Simulation summary

Formula & Case & Theory & Remark & Energy cost of releasing the etch product from the surface into the gas phase [eV] \\
\hline
α-AlF$_3$ (11$\bar{2}$0) & reaction Al(CO)* + 3 F* → Al vacancy + AlF3(CO)(g) at a top Al atom (originally bonded to 5 F), surface area of 1.39 nm² per cell & HSE06-D3(BJ)//r2SCAN+rVV10 & not checked against measurements & 3.99 \\
m-HfO$_2$($\bar{1}$11) chlorinated to 9.2 Cl per nm² & reaction Hf(Me2amd)* + 3 Cl* → Hf vacancy + HfCl3(Me2amd)(g) (Me2amd = N,N'-dimethylacetamidinate) at a top Hf atom (originally bonded to 4 O and 3 Cl), surface area of 1.31 nm² per cell & rev-vdW-DF2//r2SCAN+rVV10 & not checked against measurements; includes the strain of a crowded layer; may include a rearrangement of the surface & 1.83 \\
fluorinated α-Al$_2$O$_3$(0001), θ(F) = 10.2 nm⁻² & reaction Al(hfac)3* → Al vacancy + Al(hfac)3(g) at a top Al atom (originally bonded to 3 F and 3 O), with surface reconstruction, 1.37 nm² surface cell & ωB97M-V//r2SCAN+rVV10 & not checked against measurements; a state may be metastable; crowded by its periodic images; the starting site has a lower form; the surface has many rebuilt forms, and lower ones may exist & 3.52 \\
HfF$_4$(100) carrying one additional HfF$_4$ formula unit & reaction Hf(acac)2* + 2 F* → HfF2(acac)2(g) at the added Hf atom (originally bonded to 6 F), surface area of 1.52 nm² per cell & RPBE//r2SCAN+rVV10 & not checked against measurements & 0.19 \\